Calculated properties

| Compound | System | Method | Remark | E_reaction (passivation, Cl2 reservoir) at E_F = E_midgap of amorphous La2O3, negative for exothermic [eV] | Passivation reaction energy with HCl as source and 1/2 H2 as by-product, E_F at mid-gap of amorphous La2O3 (negative if exothermic) [eV] |
|---|---|---|---|---|---|
| O vacancy with added Cl near the amorphous La2O3/amorphous SiO2 interface | 1.8 angstroms inside the La2O3 (amorphous) from interface 1 | DFT-r2SCAN | one site in one model; the defect moves or rebonds away from this site; a lower structure may be missing; includes a wider rearrangement of the stack; not checked against measurements | -2.57 | -1.60 |